D019 Ni3Zr, r2SCAN structure / LAK / ballistic-limit conductance per cross-sectional area, current crossing the (0001) plane 0.296 ×10¹⁵ S/m² / ballistic-limit conductance per cross-sectional area, current crossing the (10-10) plane 0.148 ×10¹⁵ S/m² / ballistic-limit conductance per cross-sectional area, current crossing the (11-20) plane 0.148 ×10¹⁵ S/m² / ballistic-limit conductance per cross-sectional area, current crossing the (10-11) plane 0.235 ×10¹⁵ S/m²
(11-20) slab in vacuum with 10 cation layers cleaved from bulk wurtzite ZnO (space group P6_3mc), with 1 HCl taken up on each face per 29 Å² cell / PBEsol on r2SCAN+rVV10 geometries (remark: not checked against measurements; sensitive to the arrangement of H) / unsigned vacuum potential jump ΔV_vac between opposite faces 0.00 eV
cyclo-[CH(SiCl2)CHCHCHCH] on Si-terminated Mo3Si(110) / rev-vdW-DF2 / minimum bond length from adsorbed-species silicon to surface molybdenum 2.53 Å / minimum bond length from adsorbed-species carbon to surface molybdenum 2.20 Å / minimum bond length from adsorbed-species carbon to surface silicon 1.97 Å / Cl-Si bond length of the adsorbed species 2.12 Å / Si-C bond length of the adsorbed species 1.91 Å / longest C-C bond length in the adsorbate 1.55 Å
the reactant complex of the gas-phase abstraction Nb(CH3O)5 + H → Nb(CH3O)4(HCHO) + H2, doublet / PW6B95-D3(BJ)//ωB97X-D3(BJ) (remark: not checked against measurements) / ΔH_298 with respect to the isolated reactants -1.7 kJ mol⁻¹